Calculated properties

SnSi7C8 (Cm) | r2SCAN | unit-cell parameter a 21.28 Å | unit-cell parameter b 3.136 Å | unit-cell parameter c 5.441 Å | β (conventional cell) 104.8 degrees
Sb2OTe2 (C2/m) | PBE+D3(BJ) | unit-cell parameter a 11.74 Å | unit-cell parameter b 4.201 Å | unit-cell parameter c 11.06 Å | mass per unit volume 6.504 g/cm³ | mean nearest-neighbour distance 2.529 Å | β (conventional cell) 105.5 degrees